DFT results

When As on O's site in HfZrO4 [P21] (an ordered alloy, on the 2a site with 2 Zr + 1 Hf + 1 O neighbours at a mean 2.21 Å, with the pure elements as reservoirs) is calculated with r2SCAN with HSE06 band edges (remark: not checked against measurements), the formation energy (EF = Eg/2) is 9.03 eV and the equilibrium charge state for a mid-gap Fermi level is 1 e.
We ran rev-vdW-DF2 with HSE06 band edges on Ta incorporated on the Sn sublattice (Ta_{Sn}) in alpha-SnO (using elemental reference phases for the atomic chemical potentials) (remark: an unsure finite-size correction; not checked against measurements) and found that its formation energy (EF = Eg/2) is -0.13 eV and its equilibrium charge state for a mid-gap Fermi level is 1 e.
When interstitial Ti in alpha-AlF3 [R-3c] (with the pure elements as reservoirs) is calculated with DFT-HSE06 (remark: a lower state may be missing; a hybrid suits this metal reservoir poorly; not checked against measurements), the formation energy (EF = Eg/2) is 0.30 eV, the equilibrium charge state for a mid-gap Fermi level is 2 e, the E_form at the VBM (q = +3) is -13.83 eV, the E_form at the VBM (q = +2) is -10.23 eV, the E_form at the VBM (q = +1) is -2.30 eV and the E_form at the VBM (q = 0) is 5.94 eV.
When Ge incorporated on the Sb sublattice (Ge_{Sb}) in zinc-blende InSb (using elemental reference phases for the atomic chemical potentials) is calculated with r2SCAN+rVV10 with HSE06 band edges (remark: an unsure finite-size correction; not checked against measurements), the formation energy (EF = Eg/2) is 0.89 eV and the equilibrium charge state for a mid-gap Fermi level is -1 e.
We ran rev-vdW-DF2 with HSE06 band edges on K incorporated on the Al sublattice (K_{Al}) in alpha-Al2O3 (using elemental reference phases for the atomic chemical potentials) (remark: not converged with the cell's size; not checked against measurements) and found that its formation energy (EF = Eg/2) is 7.88 eV and its equilibrium charge state for a mid-gap Fermi level is -2 e.
When Ir on Ti's site in anatase TiO2 [I41/amd] (with the pure elements as reservoirs) is calculated with r2SCAN with HSE06 band edges (remark: not checked against measurements), the formation energy (EF = Eg/2) is 8.34 eV and the equilibrium charge state for a mid-gap Fermi level is 1 e.
When W incorporated on the In sublattice (W_{In}) in ordered In0.125Al0.875N [No. 8] (ordered alloy, elemental reference states for all atomic chemical potentials) is calculated with DFT-HSE06 (remark: a hybrid suits this metal reservoir poorly; not checked against measurements), the formation energy (EF = Eg/2) is 1.09 eV, the equilibrium charge state for a mid-gap Fermi level is 2 e, the E_form at the VBM (q = +3) is -5.12 eV, the E_form at the VBM (q = +2) is -3.46 eV, the E_form at the VBM (q = +1) is -1.15 eV and the E_form at the VBM (q = 0) is 2.64 eV.
When an As interstitial defect (As_{i}) in wurtzite ZnO (using elemental reference phases for the atomic chemical potentials) is calculated with r2SCAN with HSE06 band edges (remark: a lower state may be missing; an unsure finite-size correction; not checked against measurements), the formation energy (EF = Eg/2) is 2.83 eV and the equilibrium charge state for a mid-gap Fermi level is 3 e.